First-principles data

When monoclinic BaB2C5 (space group C2, no. 5) is calculated with PBEsol, at 300 K with vibrations, the PBEsol volume at 300 K including vibrational effects is 13.27 A^3/atom. When monoclinic Li2FeF5 (space group Cm, no. 8) is calculated with r²SCAN+U, the site magnetic moment (max.) is 4.01 μB, the volume magnetization μ0M is 0.00 T and the ferromagnetic stabilization energy relative to the lowest competing magnetic order is -42 meV per magnetic atom. When cubic Ba2TiGeO6 (space group Fm-3m, no. 225) is calculated with G0W0 from r²SCAN, the calculated G0W0 band gap to which the spectrum is shifted is 4.43 eV and the calculated Eg^G₀W₀ is 4.43 eV. When CsCaLuF6 (space group F-43m) is calculated with r²SCAN+rVV10 (remark: without LO-TO splitting), the highest-frequency Γ mode without LO–TO splitting is 531 cm^-1. When rhombohedral PdAlO2 (space group R-3m, no. 166) is calculated with r2SCAN meta-GGA, the magnetic moment is 0.0 Bohr magnetons per atom. We ran r²SCAN, for one domain at 0 K on rhombohedral NaOH (space group R3m, no. 160) and found that its magnitude of the longitudinal piezoelectric coefficient d33 along c is 33.8 pC/N. When MgSn(BO3)2 (space group R-3) is calculated with r2SCAN meta-GGA, the maximum eigenvalue of the hole effective-mass tensor is 12.06 m_0, the energy separation to the next band at the valence band maximum is 0.19 eV, the minimum interband spacing to the next-higher band over near-edge electron states is 2.70 eV, the minimum energy spacing between the highest and second-highest valence bands near the band edge is 0.00 eV, the energy separation between the CBM and the opposite-spin conduction band edge is 0.00 eV and the abs(Ev↑ − Ev↓) is 0.00 eV. When Ti4GaAlN2 (space group P-6m2) is calculated with r²SCAN, from the Fermi surface, the ⟨ħω_p⟩ is 3.72 eV.